DFT results

intermetallic Hf3W2 in R-3m, no. 166 (in the unit cell of Ta3W2) was studied in HSE, where its lowest zone-center optical phonon frequency (negative if imaginary) equals 109.4 1/cm. SnPb3S3Se in R3m, no. 160 was studied in GGA-PBEsol, where its lowest zone-center optical phonon frequency (negative if imaginary) equals 29.63 1/cm. barium magnesium oxide (BaMg2O3) in Immm, no. 71 (+1.6% (100) biaxial strain) was studied in GGA-PBEsol, where its lowest zone-center optical phonon frequency (negative if imaginary) equals 100.2 1/cm, its direction-averaged lattice contribution to the thermal conductivity at room temperature equals 8.078 W m-1 K-1 and its lattice thermal conductivity (κxx + κyy + κzz)/3 at room temperature with one isotope per element equals 8.219 W m-1 K-1. Within PET-OMAD-S (machine-learned potential), In2MgGeN4 in I-42m, no. 121 ((100) in-plane biaxial strain of -1.5%, no out-of-plane cell relaxation) is found to have a lowest zone-center optical phonon frequency (negative if imaginary) of 135.0 1/cm. indium aluminum nitride (InAl2N3) in I-4m2, no. 119 (-1.5% [110] uniaxial strain) was studied in r²SCAN, where its lowest zone-center optical phonon frequency (negative if imaginary) equals 160.8 1/cm, its direction-averaged lattice contribution to the thermal conductivity at room temperature equals 99.75 W m-1 K-1, its 300 K lattice thermal conductivity (LTC) transverse to the c axis equals 122.3 W m-1 K-1 and its lattice thermal conductivity (κxx + κyy + κzz)/3 at room temperature with one isotope per element equals 100.4 W m-1 K-1. Within PET-OMat-S (machine-learned potential), TiZrBSe in R3m, no. 160 is found to have a lowest zone-center optical phonon frequency (negative if imaginary) of 176.3 1/cm. Within GGA-PBEsol, cesium rubidium calcium chloride (CsRbCaCl4) in I4mm, no. 107 is found to have a lowest zone-center optical phonon frequency (negative if imaginary) of 10.56 1/cm, an average electronic part of the relative permittivity of 2.597, a direction-averaged n(0) of 1.611 and a birefringence (ne − no) of 0.003. Within r²SCAN, Ca3Li2Zn2P4 in P-3m1 is found to have a lowest zone-center optical phonon frequency (negative if imaginary) of 67.99 1/cm.